{"formula": "gaseous HF", "case": "name: hydrogen fluoride", "xc": "binary-encounter-Bethe (BEB) theory on G0W0 levels//ωB97X-D3(BJ)", "remark": "not checked against measurements", "electron-impact total ionization cross section (TICS) at 500 eV [Å²]": 1.07, "electron-impact total ionization cross section (TICS) at 1000 eV [Å²]": 0.684}